Simulation summary

With r2SCAN+rVV10, we obtain for rhombohedral TiSc3Rb3Se8 in R-3m an electrons per atom (filled shells, Rb 4p) of 6.0, a band centre from the valence band top (filled shells, Rb 4p) of -11.16 eV, an electrons per atom (filled shells, Sc 3d) of 1.6, an electrons per atom (filled shells, Ti 3d) of 2.5, a band centre from the valence band top (filled shells, Ti 3d) of -2.58 eV and an electrons per atom (filled shells, Se 4p) of 4.9.
With r2SCAN+rVV10, we obtain for rhombohedral Pb2NaKCl6 in R3 an electrons per atom (filled shells, K 3p) of 6.0, a band centre from the valence band top (filled shells, K 3p) of -12.02 eV, an electrons per atom (filled shells, Pb 6s) of 2.0, a band centre from the valence band top (filled shells, Pb 6s) of -6.18 eV, an electrons per atom (filled shells, Pb 6p) of 1.2 and an electrons per atom (filled shells, Cl 3p) of 5.6.
Calculations on orthorhombic Al14GaZn in Amm2 with r2SCAN yield an electrons per atom (filled shells, Zn 3d) of 9.9, a band centre from the Fermi level (filled shells, Zn 3d) of -7.95 eV, an electrons per atom (filled shells, Ga 4s) of 1.2, a band centre from the Fermi level (filled shells, Ga 4s) of -5.99 eV, an electrons per atom (filled shells, Ga 4p) of 2.3 and a band centre from the Fermi level (filled shells, Ga 4p) of -4.39 eV.
Calculations on paradamite (Zn2AsO5H) with r2SCAN yield an electrons per atom (filled shells, As 4p) of 1.2, a band centre from the valence band top (filled shells, As 4p) of -4.83 eV, an electrons per atom (filled shells, O 2p) of 5.1 and a band centre from the valence band top (filled shells, O 2p) of -2.79 eV.
Calculations on orthorhombic Pd4La3Ge2Si2 in Immm with r2SCAN yield an electrons per atom (filled shells, La 5d) of 2.0, a band centre from the Fermi level (filled shells, La 5d) of -2.36 eV, an electrons per atom (filled shells, La 4f) of 0.2, a band centre from the Fermi level (filled shells, La 4f) of -1.84 eV, an electrons per atom (filled shells, Pd 4d) of 9.2 and a band centre from the Fermi level (filled shells, Pd 4d) of -3.49 eV.
Calculations on monoclinic USc2Cs2Se6 in C2/m with r2SCAN+rVV10 yield an electrons per atom (filled shells, Se 4p) of 4.7 and a band centre from the valence band top (filled shells, Se 4p) of -2.45 eV.
With r2SCAN+rVV10, we obtain for monoclinic CdSeHBr in C2/m an electrons per atom (filled shells, Cd 4d) of 10, a band centre from the valence band top (filled shells, Cd 4d) of -7.57 eV, an electrons per atom (filled shells, H 1s) of 0.6, a band centre from the valence band top (filled shells, H 1s) of -4.15 eV, an electrons per atom (filled shells, Se 4p) of 4.7 and a band centre from the valence band top (filled shells, Se 4p) of -2.08 eV.
With r2SCAN, we obtain for MgNb2Rh3Sb3 in Cc an electrons per atom (filled shells, Nb 4d) of 4.1, a band centre from the valence band top (filled shells, Nb 4d) of -2.32 eV, an electrons per atom (filled shells, Rh 4d) of 8.4, a band centre from the valence band top (filled shells, Rh 4d) of -2.95 eV, an electrons per atom (filled shells, Sb 5s) of 1.5 and a band centre from the valence band top (filled shells, Sb 5s) of -9.98 eV.
With r2SCAN+rVV10, we obtain for monoclinic C8H6O5Pb in P2_1/c an electrons per atom (filled shells, C 2p) of 2.6, a band centre from the valence band top (filled shells, C 2p) of -4.30 eV, an electrons per atom (filled shells, O 2p) of 4.8 and a band centre from the valence band top (filled shells, O 2p) of -3.01 eV.
With r2SCAN, we obtain for CaBi2TaO8 in Cmmm an electrons per atom (filled shells, O 2p) of 5.0 and a band centre from the Fermi level (filled shells, O 2p) of -3.47 eV.
Calculations on tetragonal Rh2CrTi3 in P4/mmm with r2SCAN yield an electrons per atom (filled shells, Ti 3d) of 2.8, a band centre from the Fermi level (filled shells, Ti 3d) of -2.35 eV, an electrons per atom (filled shells, Cr 3d) of 5.3, a band centre from the Fermi level (filled shells, Cr 3d) of -1.58 eV, an electrons per atom (filled shells, Rh 4d) of 8.3 and a band centre from the Fermi level (filled shells, Rh 4d) of -3.62 eV.
Calculations on tetragonal PtPd4MgSb in P4/mmm with r2SCAN yield an electrons per atom (filled shells, Sb 5p) of 3.2 and a band centre from the Fermi level (filled shells, Sb 5p) of -3.93 eV.
Calculations on PuOs2 in P63/mmc with r2SCAN yield an electrons per atom (filled shells, Pu 6d) of 2.6, a band centre from the Fermi level (filled shells, Pu 6d) of -3.16 eV, an electrons per atom (filled shells, Pu 5f) of 5.2, a band centre from the Fermi level (filled shells, Pu 5f) of -1.35 eV, an electrons per atom (filled shells, Os 5d) of 6.8 and a band centre from the Fermi level (filled shells, Os 5d) of -3.03 eV.
Calculations on Ce6CoBr10 in P-1 with r2SCAN+rVV10 yield an electrons per atom (filled shells, Br 4p) of 5.3 and a band centre from the valence band top (filled shells, Br 4p) of -4.99 eV.
With r2SCAN+rVV10, we obtain for InH3Br6 in R-3 an electrons per atom (filled shells, In 5s) of 0.9, a band centre from the valence band top (filled shells, In 5s) of -5.53 eV, an electrons per atom (filled shells, In 5p) of 1.5, an electrons per atom (filled shells, H 1s) of 0.6, a band centre from the valence band top (filled shells, H 1s) of -4.77 eV and an electrons per atom (filled shells, Br 4p) of 5.3.
With r2SCAN+rVV10, we obtain for monoclinic Th2AcCs3Te6 in C2/m an electrons per atom (filled shells, Th 5f) of 0.5, a band centre from the Fermi level (filled shells, Th 5f) of -2.75 eV, an electrons per atom (filled shells, Te 5s) of 1.7, a band centre from the Fermi level (filled shells, Te 5s) of -11.96 eV, an electrons per atom (filled shells, Te 5p) of 4.6 and a band centre from the Fermi level (filled shells, Te 5p) of -3.47 eV.
Calculations on orthorhombic URbCs2Cl6 in Pmmn with r2SCAN+U yield an electrons per atom (filled shells, Cs 5p) of 6.0, a band centre from the valence band top (filled shells, Cs 5p) of -9.50 eV, an electrons per atom (filled shells, Rb 4p) of 6.0, a band centre from the valence band top (filled shells, Rb 4p) of -11.63 eV, an electrons per atom (filled shells, U 6d) of 1.7 and an electrons per atom (filled shells, U 5f) of 3.2.
With r2SCAN, we obtain for tetragonal SnRh5As in P4/mmm an electrons per atom (filled shells, As 4s) of 1.5, a band centre from the Fermi level (filled shells, As 4s) of -12.65 eV, an electrons per atom (filled shells, As 4p) of 3.4 and a band centre from the Fermi level (filled shells, As 4p) of -5.16 eV.
With r2SCAN, we obtain for Pd6ZnBi in P4/mmm an electrons per atom (filled shells, Pd 4d) of 9.4, a band centre from the Fermi level (filled shells, Pd 4d) of -2.53 eV, an electrons per atom (filled shells, Zn 3d) of 10, a band centre from the Fermi level (filled shells, Zn 3d) of -6.83 eV, an electrons per atom (filled shells, Bi 6s) of 1.8 and a band centre from the Fermi level (filled shells, Bi 6s) of -10.96 eV.
With r2SCAN, we obtain for monoclinic PtLa2Ge6 in C2/m an electrons per atom (filled shells, La 5d) of 2.2, a band centre from the Fermi level (filled shells, La 5d) of -2.74 eV, an electrons per atom (filled shells, La 4f) of 0.2, a band centre from the Fermi level (filled shells, La 4f) of -1.93 eV, an electrons per atom (filled shells, Pt 5d) of 8.9 and a band centre from the Fermi level (filled shells, Pt 5d) of -3.90 eV.
Calculations on monoclinic Fe2KI8 in C2/m with r2SCAN+U+rVV10 yield an electrons per atom (filled shells, K 3p) of 6.0, a band centre from the valence band top (filled shells, K 3p) of -12.87 eV, an electrons per atom (filled shells, Fe 3d) of 6.2, a band centre from the valence band top (filled shells, Fe 3d) of -5.34 eV, an electrons per atom (filled shells, I 5p) of 5.4 and a band centre from the valence band top (filled shells, I 5p) of -1.41 eV.
Calculations on monoclinic C6H4CdN4S2 in P2_1/m with r2SCAN+rVV10 yield an electrons per atom (filled shells, H 1s) of 0.6, a band centre from the valence band top (filled shells, H 1s) of -6.25 eV, an electrons per atom (filled shells, S 3p) of 4.3 and a band centre from the valence band top (filled shells, S 3p) of -2.13 eV.
Calculations on tetragonal Ir3Nb2Ta in P4/mmm with r2SCAN yield an electrons per atom (filled shells, Ta 5d) of 3.9, a band centre from the Fermi level (filled shells, Ta 5d) of -3.05 eV, an electrons per atom (filled shells, Nb 4d) of 4.2, a band centre from the Fermi level (filled shells, Nb 4d) of -2.68 eV, an electrons per atom (filled shells, Ir 5d) of 7.9 and a band centre from the Fermi level (filled shells, Ir 5d) of -3.29 eV.
With r2SCAN, we obtain for H-type La2Si2O7 in P-1 an electrons per atom (filled shells, La 5d) of 1.1, a band centre from the valence band top (filled shells, La 5d) of -2.58 eV, an electrons per atom (filled shells, La 4f) of 0.2, a band centre from the valence band top (filled shells, La 4f) of -1.62 eV, an electrons per atom (filled shells, Si 3p) of 0.9 and a band centre from the valence band top (filled shells, Si 3p) of -3.79 eV.